{"compound": "wurtzite GaN", "space_group": "P63mc", "system": "Ca on Ga's site next to interstitial F, charge -1, spin 1/2, about C1 symmetry, nucleus: Ga with 4 N at 1.93 to 1.97 Å, 1.97 Å from the atom with the most spin", "method": "PBEsol on HSE06 geometries", "remark": "the isotropic part lacks core polarization", "gallium-69 contact hyperfine constant [MHz]": -61.4, "anisotropic part (A∥ − a_iso)/2 of the ⁶⁹Ga hyperfine interaction [MHz]": -1.78}